When Pu2H3Cl [P-3m1, No. 164] is calculated with r2SCAN meta-GGA, the nearest-neighbour Pu–H distance is 2.28 Å, the H–H nearest-neighbor distance is 2.48 Å and the nearest-neighbour Pu–Cl distance is 3.02 Å.
When HfTiN2Br2 [Pmm2] is calculated with r2SCAN+rVV10, the nearest-neighbour Ti–N distance is 2.02 Å, the nearest-neighbour Hf–N distance is 2.08 Å, the nearest-neighbour Ti–Br distance is 2.62 Å and the nearest-neighbour Hf–Br distance is 2.71 Å.
When MgAu8In2 [Immm, No. 71] is calculated with r2SCAN meta-GGA, the Au–Au nearest-neighbor distance is 2.82 Å, the nearest-neighbour Au–In distance is 2.83 Å and the nearest-neighbour Mg–Au distance is 2.85 Å.
We ran r2SCAN meta-GGA on ordered Mg0.5Zn0.5Ni3N [Fm-3m, No. 225] and found that its nearest-neighbour Ni–N distance is 1.88 Å, its nearest-neighbour Mg–Ni distance is 2.65 Å and its nearest-neighbour Ni–Zn distance is 2.65 Å.
We ran r2SCAN meta-GGA on NaLiY2F8 [Cmcm] and found that its nearest-neighbour Li–F distance is 1.90 Å, its nearest-neighbour Y–F distance is 2.19 Å and its nearest-neighbour Na–F distance is 2.22 Å.
When SrPdCuSb2 [P4/nmm, No. 129] is calculated with r2SCAN meta-GGA, the nearest-neighbour Cu–Sb distance is 2.67 Å, the nearest-neighbour Pd–Sb distance is 2.67 Å and the nearest-neighbour Sr–Sb distance is 3.47 Å.
When Ca2Mg3Pd4 [Cmce] is calculated with r2SCAN meta-GGA, the nearest-neighbour Mg–Pd distance is 2.61 Å and the nearest-neighbour Ca–Pd distance is 2.93 Å.
We ran r2SCAN+rVV10 on K2YGaI6 [R3, No. 146] and found that its nearest-neighbour Y–I distance is 3.02 Å, its nearest-neighbour Ga–I distance is 3.18 Å and its nearest-neighbour K–I distance is 3.46 Å.